{"formula": "alpha-quartz SiO₂", "case": "arsenic–fluorine complex (As(Si)–Fᵢ), minimum-energy configuration at every charge state", "xc": "DD-r2SCAN", "remark": "the supercell may bias an open shell's anisotropy; not checked against measurements", "dE_f/dε_∥ ((001) biaxial strain, tension positive, charge state +1, EF = E_VBM) [meV/%]": -23, "minimum ∂E_form/∂ε over orientations, uniaxial tension along [100] with lateral relaxation, charge state +1, Fermi level at Ev [meV/%]": -30, "formation energy change per unit tensile strain under [100] uniaxial stress, highest value over orientations, q = +1, EF at the valence band maximum [meV/%]": 10}
{"formula": "an isolated pair of neutral Si and Ag atoms", "case": "lowest electronic state found, the interaction energy over the bare nuclei's repulsion", "xc": "scalar-relativistic r2SCAN", "remark": "not checked against measurements", "screening function φ(1.8 Å)": 0.000117, "screening function φ(2 Å)": -0.000265, "screening function φ(2.2 Å)": -0.000443}
{"formula": "bare Ru(0001)", "case": "reaction HfCl4 → HfCl3* + Cl* at a full inhibitor layer of methanesulfonic acid (bound by MeSO3H → CH3SO3* + ½ H2; 5.7 per nm²), 1.57 nm² cell", "xc": "rev-vdW-DF2//r2SCAN+rVV10", "remark": "not checked against measurements; includes a rearrangement of the surface; the inhibitors move aside, over an unknown barrier; the top may be a constrained point on the way into the layer", "ETS − E(separated reactants) [eV]": 0.13, "change in transition-state energy on inhibition, inhibited minus uninhibited, most favourable site on each surface [eV]": 2.46}
{"formula": "amorphous Al2O3 with 7.2 OH per nm²", "case": "reaction O-H* + InCp → O-In* + CpH (InCp = (cyclopentadienyl)indium), 1.11 nm² cell, gas at 10 Pa", "xc": "transition-state theory on r2SCAN+rVV10", "remark": "this method missed its lab check on sticking probabilities; one patch of a glass that a learned potential made; the slab has a lower form", "lg(k_rev/s⁻¹), T = 250 °C": 6.4, "log10 of the fraction of impinging molecules that react at 250 °C": -2.0}
{"formula": "zinc blende GaN with Ca on 6.25% of the cation sites and compensating vacancies on 2.08% of the N sites", "case": "stress-free, one quasi-random Ga45Ca3N47 cell", "xc": "r2SCAN+rVV10", "unit-cell volume per cation site [Å³]": 23.27}
{"formula": "TiSi₂", "sg": "Cmcm, #63", "case": "titanium monovacancy (VTi)", "xc": "RPBE + dilute-defect thermodynamics", "remark": "the same calculation in r2SCAN missed its lab check on diffusion in compounds", "apparent defect formation energy at 300 °C, stoichiometric composition [eV]": 0.81, "effective defect formation energy E_f,eff from the local Arrhenius slope of concentration at 300 °C, off-stoichiometric with 0.2 at.% excess Si [eV]": 0.00, "effective defect formation energy E_f,eff from the local Arrhenius slope of concentration at 300 °C, off-stoichiometric with 0.2 at.% excess Ti [eV]": 2.33}
{"formula": "wurtzite ZnO", "case": "manganese on the zinc site (MnZn), minimum-energy configuration at every charge state", "xc": "DD-r2SCAN", "remark": "not checked against measurements", "(1+/0) charge transition level above the VBM [eV]": 1.38, "pressure coefficient of the (+1/0) transition level relative to the valence band maximum [meV/GPa]": 3, "pressure coefficient of EC − ε(+1/0) [meV/GPa]": 12}
{"formula": "polar orthorhombic (Pca21) Hf0.5Zr0.5O2 with S on 3.12% of the anion sites", "case": "stress-free, one quasi-random Hf16Zr16O62S2 cell, uniform polarization reversal through the tetragonal structure", "xc": "DFT (LDA)", "remark": "the same calculation in r2SCAN+rVV10 missed its lab check; the tetragonal structure is distorted; real films switch at far lower fields", "forward intrinsic coercive field (maximum-slope estimate from the switching path) [MV/cm]": 16.1, "homogeneous-switching coercive field from the path's steepest slope, backward [MV/cm]": 16.9}
{"formula": "Al-terminated θ-CuAl2(110) under a thin melt-quenched Ru layer", "case": "layer of 30 atoms per nm², mean of 2 samples, cut with its top layer 1.35 Å above the next (Al) layer, termination variant 1, 163 Å² surface cell", "xc": "PBEsol + Boltzmann transport", "remark": "the same calculation in r2SCAN missed its lab check on pure metals; a learned potential made the layer; so thin a layer can crystallize, which makes the result depend on the cell", "1 - p (0 for a specular surface)": 0.903, "direction-averaged (ρ − ρ_bulk)·d per surface of a thick film [μΩ cm nm]": 11.28, "surface-scattering contribution to the resistivity–thickness product per surface, thick-film limit, current along [001] [μΩ cm nm]": 10.73, "surface-scattering contribution to the resistivity–thickness product per surface, thick-film limit, current along [1-10] [μΩ cm nm]": 11.81}
{"formula": "reaction CH₃* + O* → CH₂* + OH* on the Pt(111) surface", "xc": "rev-vdW-DF2", "remark": "not checked against measurements", "reaction energy E_rxn, non-interacting separate adsorbates [eV]": 0.12}
{"formula": "decomposition of adsorbed CF₃C(O)CO to adsorbed CF₃CO and adsorbed CO on the Rh(211) surface", "xc": "optB88-vdW//rev-vdW-DF2", "remark": "not checked against measurements", "reaction energy E_rxn, non-interacting separate adsorbates [eV]": -1.07}
{"formula": "(111) surface of silicon with every outermost atom terminated by a single hydrogen atom", "case": "etch step (*Si)GeH3 + H2O(g) → *SiH + GeH3(OH)(g) (H2O breaking the last Ge-Si back bond), simulation box with 1.15 nm² in-plane area", "xc": "r2SCAN+rVV10", "remark": "so low a frequency is only rough", "lower bound on the imaginary frequency of the transition state [1/cm]": 142}